Computed values

brownmillerite Ca2FeMnO5
functional: r2SCAN+U+rVV10 fit to orders, mean field
molecular-field Néel point (fit to ordered spin states): 605 K